Within ωB97M-V//r2SCAN+rVV10, the etch step *TiF2 + HF(g) → *TiF2-F + H (on 1 O) (HF splitting its H-F bond; once the site has reacted with 2 HF) on bare TiO2 anatase (101) (1.16 nm² cell) (remark: not checked against measurements; other bonds change too) is found to have an energy of the same dissociation (from the separated reactants to its lowest product found, which may be bonded otherwise than in the equation) of -1.27 eV.
The etch step HCl(g) → Cl (on 1 Ga) + H (on 1 O) (HCl splitting its H-Cl bond, starting over Zn and O) on amorphous InGaZnO4 with 6.9 OH per nm² (1.16 nm² cell) was studied in r2SCAN+rVV10 (remark: not checked against measurements; one patch of a glass that a learned potential made; other bonds change too; the surface is metastable, as it has a lower form), where its energy of the same dissociation (from the separated reactants to its lowest product found, which may be bonded otherwise than in the equation) equals -1.70 eV.
Within RPBE//r2SCAN+rVV10, the etch step *GaCl2 + HF(g) → *GaCl2-F + H (on 1 N) (HF splitting its H-F bond) on GaN(0001), with three Cl for every four top Ga atoms (1.05 nm² cell) (remark: not checked against measurements; other bonds change too; the polar slab has an unscreened field) is found to have an energy of the same dissociation (from the separated reactants to its lowest product found, which may be bonded otherwise than in the equation) of 1.21 eV.
The etch step *InCl2 + Cl2(g) → *InCl2-Cl + Cl (on 1 As and 1 In) (Cl2 splitting its Cl-Cl bond; once the site has reacted with 2 Cl2) on clean In0.5Ga0.5As(110) (1.46 nm² cell) was studied in HSE06-D3(BJ)//r2SCAN+rVV10 (remark: not checked against measurements; the alloy is an ordered stand-in), where its energy of the same dissociation (from the separated reactants to its lowest product found, which may be bonded otherwise than in the equation) equals -2.70 eV.
The etch step *HfCl + HCl(g) → *HfCl-Cl + H (on 1 O) (HCl splitting its H-Cl bond; once the site has reacted with 1 HCl) on bare monoclinic HfO2(001) (1.06 nm² cell) was studied in rev-vdW-DF2//r2SCAN+rVV10 (remark: not checked against measurements; other bonds change too; the surface is metastable, as it has a lower form), where its energy of the same dissociation (from the separated reactants to its lowest product found, which may be bonded otherwise than in the equation) equals -1.21 eV.